According to derived from ABINIT (r²SCAN) and from the RPA on formation and cohesion (on r²SCAN's orbitals), ordered Ge0.5Si0.5S2 [I-4, no. 82] has a formation energy difference (RPA − DFT) of -0.02 eV atom⁻¹.
According to derived from ABINIT (r²SCAN) and from the RPA on formation and cohesion (on r²SCAN's orbitals), aluminum diboride (AlB2) [P6/mmm, no. 191] has a formation energy difference (RPA − DFT) of -0.014 eV atom⁻¹.
According to derived from our DFT code (r²SCAN) and from the RPA on formation and cohesion (on r²SCAN's orbitals), Ti3O2 [R-3c] has a formation energy difference (RPA − DFT) of 0.079 eV atom⁻¹.
According to derived from ABINIT (r²SCAN) and from the RPA on formation and cohesion (on r²SCAN's orbitals), BaAg2Al3 [P6/mmm, no. 191] has a formation energy difference (RPA − DFT) of -0.008 eV atom⁻¹.
At the derived from our DFT code (r²SCAN) and from the RPA on formation and cohesion (on r²SCAN's orbitals) level, AgAsSe [Pnma, no. 62] shows a formation energy difference (RPA − DFT) of 0.039 eV atom⁻¹.
At the derived from our DFT code (r²SCAN) and from the RPA on formation and cohesion (on r²SCAN's orbitals) level, tolovkite (IrSbS) [P213] shows a formation energy difference (RPA − DFT) of 0.00 eV atom⁻¹.
According to derived from our DFT code (r²SCAN) and from the RPA on formation and cohesion (on r²SCAN's orbitals), CoAl6 [Cmcm, no. 63] has a formation energy difference (RPA − DFT) of -0.016 eV atom⁻¹.
At the derived from VASP (r²SCAN) and from the RPA on formation and cohesion (on r²SCAN's orbitals) level, Ti4Os3Be [P4/mmm, no. 123] shows a formation energy difference (RPA − DFT) of 0.084 eV atom⁻¹.
At the derived from our DFT code (r²SCAN) and from the RPA on formation and cohesion (on r²SCAN's orbitals) level, Ge2Te3 [P-31m] shows a formation energy difference (RPA − DFT) of 0.028 eV atom⁻¹.
According to derived from our DFT code (r²SCAN) and from the RPA on formation and cohesion (on r²SCAN's orbitals), ScCo4Ge6 [I-42m, no. 121] has a formation energy difference (RPA − DFT) of -0.044 eV atom⁻¹.
At the derived from our DFT code (r²SCAN) and from the RPA on formation and cohesion (on r²SCAN's orbitals) level, LiGaSi2O6 clinopyroxene [C2/c, no. 15] shows a formation energy difference (RPA − DFT) of -0.05 eV atom⁻¹.
At the derived from our DFT code (r²SCAN) and from the RPA on formation and cohesion (on r²SCAN's orbitals) level, spinel zinc gallate shows a formation energy difference (RPA − DFT) of -0.068 eV atom⁻¹.
At the derived from ABINIT (r²SCAN) and from the RPA on formation and cohesion (on r²SCAN's orbitals) level, LiLaAlGe2 [I-4m2, no. 119] shows a formation energy difference (RPA − DFT) of 0.036 eV atom⁻¹.
At the derived from our DFT code (r²SCAN) and from the RPA on formation and cohesion (on r²SCAN's orbitals) level, Pd3S8 [R-3, no. 148] shows a formation energy difference (RPA − DFT) of 0.055 eV atom⁻¹.
According to derived from our DFT code (r²SCAN) and from the RPA on formation and cohesion (on r²SCAN's orbitals), TiV7 [R-3m, no. 166] has a formation energy difference (RPA − DFT) of 0.079 eV atom⁻¹.
According to derived from VASP (r²SCAN) and from the RPA on formation and cohesion (on r²SCAN's orbitals), 2H-silver aluminate has a formation energy difference (RPA − DFT) of -0.025 eV atom⁻¹.
According to derived from VASP (r²SCAN) and from the RPA on formation and cohesion (on r²SCAN's orbitals), CaNi2SiP [P4/nmm, no. 129] has a formation energy difference (RPA − DFT) of 0.115 eV atom⁻¹.
According to derived from our DFT code (r²SCAN) and from the RPA on formation and cohesion (on r²SCAN's orbitals), Ti3NbAu2C2 [P3m1, no. 156] has a formation energy difference (RPA − DFT) of 0.064 eV atom⁻¹.
At the derived from VASP (r²SCAN) and from the RPA on formation and cohesion (on r²SCAN's orbitals) level, CsRu2As2 [I4/mmm, no. 139] shows a formation energy difference (RPA − DFT) of 0.08 eV atom⁻¹.
At the derived from our DFT code (r²SCAN) and from the RPA on formation and cohesion (on r²SCAN's orbitals) level, Ti3InC2 [P6_3/mmc, no. 194] shows a formation energy difference (RPA − DFT) of 0.067 eV atom⁻¹.
According to derived from our DFT code (r²SCAN) and from the RPA on formation and cohesion (on r²SCAN's orbitals), SrNb4O6 [P4/mmm, no. 123] has a formation energy difference (RPA − DFT) of 0.066 eV atom⁻¹.
According to derived from our DFT code (r²SCAN) and from the RPA on formation and cohesion (on r²SCAN's orbitals), Li2HgGeSe4 [I-42m, no. 121] has a formation energy difference (RPA − DFT) of 0.001 eV atom⁻¹.
At the derived from our DFT code (r²SCAN) and from the RPA on formation and cohesion (on r²SCAN's orbitals) level, orthorhombic Sr2ScGaO5 shows a formation energy difference (RPA − DFT) of -0.05 eV atom⁻¹.
At the derived from our DFT code (r²SCAN) and from the RPA on formation and cohesion (on r²SCAN's orbitals) level, TiPdGe [Pnma, no. 62] shows a formation energy difference (RPA − DFT) of -0.005 eV atom⁻¹.